Simulation summary

formula, symmetry, system, theory, remark, result
Pt2GeSi2(010), P2_1/m, thickness t = 7.2 Å, PBEsol, -, DOS near EF (about ±0.2 eV) 0.548 states/eV per atom
ZrLiSe2, -, "thin (11-20)-oriented layer, thickness of about 11 Å, with substitution of the outermost Se by Te", PBEsol, -, DOS near EF (about ±0.2 eV) 0.325 states/eV per atom
Li2CdTl, F-43m, "(110) surface, 9.5 Å film", LDA, -, DOS near EF (about ±0.2 eV) 0.411 states/eV per atom
BiCa(110), P4/mmm, thickness t = 10.5 Å, BEEF-vdW, doubtful, DOS near EF (about ±0.2 eV) 0.340 states/eV per atom
PdMn2Sc3Ge3, Amm2, -, PBEsol+SOC, not the ground state, DOS near EF (about ±0.2 eV) 0.720 states/eV per atom; maximum local spin moment 2.208 μB; maximum magnitude of the site-projected orbital moment 0.023 μB
In2AgSc3(10-10), P-3m1, thickness t = 12.8 Å, LDA, -, DOS near EF (about ±0.2 eV) 1.025 states/eV per atom
CaRhAsF, P4/nmm, "(100) surface, 10.0 Å film", HISS, -, DOS near EF (about ±0.2 eV) 0.159 states/eV per atom
FePd5Cu6, Immm, "(001) surface, 17.2 Å film", WC, -, DOS near EF (about ±0.2 eV) 0.595 states/eV per atom; spin polarization ratio near the Fermi energy -40.37 %; maximum local spin moment 3.219 μB
Ti3MoGa2, P4/mmm, -, r2SCAN+SOC, -, DOS near EF (about ±0.2 eV) 0.530 states/eV per atom
LiC6, P6/mmm, -, r²SCAN, -, DOS near EF (about ±0.2 eV) 0.152 states/eV per atom
In5Y4Sr(110), P4/mmm, thickness t = 10.6 Å, PBEsol, -, DOS near EF (about ±0.2 eV) 0.676 states/eV per atom
CaPtAs, P-6m2, "(11-20) surface, 10.5 Å film", LDA, -, DOS near EF (about ±0.2 eV) 0.400 states/eV per atom